HSE06+D3 gives In2Te3 (#36) (ε_biax = +0.5% in the (001) plane) a longest center-to-vertex distance in the Te coordination polyhedron of 3.073 angstrom.
vdW-DF-cx gives Ti2TaMoGeSi (#6) a calculated band gap of 0.00 eV.
DFT (PBEsol) predicts that U2Pd2Sn (#127) has a formation energy of -0.14 eV/atom.
DFT (LDA) predicts that CO2 (#60) (at 1 GPa) has a calculated minimum vertical band gap of 6.350 eV.
DD-RSH-CAM predicts that HfO2 (Pbcn) (+1.5% uniaxial strain along [001]) has a calculated band gap of 7.41 eV. Experimentally, unstrained HfO2 (phase not stated) has a band gap of 5.68 eV (approximate value).
r²SCAN+rVV10 gives Bi4Se7S (#8) (remark: doubtful) a conduction-band effective mass of 0.24 m_0.
rVV10 gives CClN (#160) a mh* (harmonic average over directions) of 1.728 m_0, an arithmetic mean of the Voigt and Reuss shear moduli of 5.80 GPa, a Young's modulus (Voigt–Reuss–Hill average) of 15.05 GPa, a single-crystal elastic constant C11 of 15.93 GPa and a single-crystal elastic constant C12 of 6.83 GPa.
PET-MAD-S 1.6 (machine-learned potential) predicts that YRu3Si2 (#191) (ε_biax = +2% in the (10-10) plane) has a V/N of 16.2 A^3/atom.
DFT (PBEsol) gives Ta3NiGe2Si2 (#25) a V/N of 15.3 A^3/atom.
hybrid DFT (HSE06) predicts that ZnSiBiSb (#24) has a V/N of 28.9 A^3/atom.
revPBE0 predicts that SiH4 (I-43m) (-0.8% biaxial strain in the (111) plane) has a calculated band gap of 9.11 eV.
vdW-DF-C09 gives Na2YScTe4 (#10) a calculated band gap of 0.80 eV.
PET-MAD-S 1.6 (machine-learned potential) predicts that SrPbF6 (#148) has a formation energy of -2.93 eV/atom.
PET-OMAD-S (machine-learned potential) predicts that MgHg2Cd2Te5 (#160) has a formation energy of -0.37 eV/atom.
hybrid DFT (HSE06) gives Li9BiSb2 (Immm) a unit-cell parameter a of 4.648 angstrom, a unit-cell edge length b of 6.553 angstrom, a c lattice constant of 13.94 angstrom, a density ρ of 4.029 g/cm³, an average distance from each atom to its closest neighbor of 2.827 angstrom and a shortest Li–X distance (X in the first shell) of 2.821 angstrom.
DFT (PBEsol) predicts that TaVAu4Ni2 (#21) has a density of states within about 0.2 eV of the Fermi energy of 0.935 states/eV per atom, a spin polarization near EF of 27.71 % and a largest local spin magnetic moment μ_spin of 1.852 μ_B.
hybrid DFT (HSE06) gives BaFeS2O8 (#164) (uniaxial strain ε = +1.5% along [0001]) a calculated band gap of 3.84 eV.
DFT (PBEsol) gives Mg4LaIn3 (#123) a single-crystal elastic constant C33 of 74.26 GPa, a single-crystal elastic constant C44 of 28.91 GPa, a Voigt-Reuss-Hill Poisson ratio ν_VRH of 0.278, a longitudinal acoustic velocity (polycrystalline average) of 4.108 km/s, a vt (polycrystal) of 2.278 km/s and an elastic-constant Debye temperature TD of 255.9 K.
PET-OMat-S+D3(BJ) (machine-learned potential) gives Mg4Hg4S7Se (#156) a bulk modulus K of 56 GPa.
hybrid DFT (HSE06) predicts that NiSbSn (#166) (ε_biax = -1.5% in the (0001) plane) has a calculated band gap of 0.00 eV.
rSCAN predicts that Sr4Hf3O10 (#139) has a mh* (harmonic average over directions) of 1.368 m_0.
hybrid DFT (HSE06) predicts that In2NP (R3m) (at 8 GPa) has a density of states within about 0.2 eV of the Fermi energy of 0.059 states/eV per atom.
MACE-MPA-0+D3(BJ) (machine-learned potential) predicts that PbBiTe3 (#162) (remark: doubtful: it relaxed to a cell whose proportions differ from the given one's by over 8%) has a lowest q = 0 optical phonon frequency ν_opt (minus sign if imaginary) of -30.30 cm-1.
DFT (r2SCAN) predicts that MoCo3B2 (#191) (cell parameters taken from NbCo3B2) has an average distance from each atom to its closest neighbor of 2.139 angstrom and a Mo-site bond length averaged over the 20 nearest neighbours of 2.809 angstrom.